ZnPt₈Ni₂ (C2/m); r²SCAN; saturation magnetization 0.26 T; electron spin polarisation at ε_F -18 %
VNaK₂F₆ (R3̄m); r2SCAN+U; saturation magnetization 0.16 T
Tl2UCl6 (C2/m); r2SCAN+U; saturation magnetization 0.082 T
TlGdCu2F8 (I422); r²SCAN; saturation magnetization 0.60 T
UPbTl₂Se₄ (P2/m); r2SCAN+rVV10; saturation magnetization 0.097 T
BiRh₂Sc (Fm3̄m); r²SCAN; saturation magnetization 0.11 T; electron spin polarisation at ε_F -53 %
Ni₁₆MgCa₂ (R3m); r²SCAN; saturation magnetization 0.42 T; electron spin polarisation at ε_F -70 %
Ni3Co3S8 (R-3m); r²SCAN; saturation magnetization 0.13 T; electron spin polarisation at ε_F -43 %